Calculated properties

## amorphous SiO2 with 4.1 OH per nm², reaction O-H* + Ru(EtCp)2 → O-Ru(EtCp)* + EtCpH (Ru(EtCp)2 = bis(ethylcyclopentadienyl)ruthenium) at a full inhibitor layer of benzotriazole (bound by benzotriazole + OH* → C6H4N3* + H2O; 2.1 per nm²), 1.45 nm² cell
rev-vdW-DF2//r2SCAN+rVV10 results
remark: not checked against measurements; an unconfirmed saddle; one patch of a glass that a learned potential made; the slab has a lower form
transition-state energy (relative to the separated reactants): 1.50 eV
activation barrier (from the adsorbed state): 2.46 eV